First-principles data

TiTaAl2 (space group P4/mmm); DFT-PBEsol; in-plane ρ0 × λ (⊥ c) 9.803 10⁻¹⁶ Ω m²; ρ × λ parallel to the c axis 10.33 10⁻¹⁶ Ω m²; ν (Hill average) 0.287; aggregate compressional wave velocity VP 5.687 km/s; transverse sound velocity vt of the polycrystalline aggregate 3.107 km/s; elastic-constant Debye temperature TD 408.8 K